Calculated properties

compound & system & theory & length of each of the 2 shortest Ti–C contacts, counting neighbors of Ti and of its unrelaxed position [angstrom] & longitudinal force constant between Ti and each of the 2 nearest C atoms neighboring it or its starting site [eV/Å²] & closest Ti···Si contact distance among Si atoms adjacent to Ti or to its site before relaxation [angstrom] & k$_{stretch}$(Ti–Si) for the Si closest to Ti among those adjacent to it or to its initial site [eV/Å²] & distance r(Ti–Si) for the 2nd to 3rd nearest of the Si atoms adjacent to Ti or to its site before relaxation [angstrom] & k$_{stretch}$(Ti–Si) for the 2nd–3rd nearest Si neighbouring Ti or its starting site [eV/Å²] \\
\hline
4H-silicon carbide & Ti$_\text{C}$ defect, 4H polytype, hexagonal C site, charge state +2, Ti relaxed off-center, resembling a vacancy-interstitial pair & DFT (r2SCAN) & 2.14 & 7.8 & 2.23 & 16.2 & 2.34 & 12.0 \\